Calculated properties

Calculations on the gas-phase reaction Li(iPr-amd) + H2O → Li(OH) + HiPr-amd (iPr-amd: N,N'-diisopropylacetamidinato) with ωB97M-V//PBE0-D3(BJ) (remark: not checked against measurements; the saddle lies below the separated products; the reactants first form a complex; the barrier from the reactants' complex may be much higher) yield a ΔG‡ (298 K, 1 bar), one step, relative to separated reactants of -18 kJ/mol and a ΔG‡ (500 K, 1 bar), one step, relative to separated reactants of 13 kJ/mol.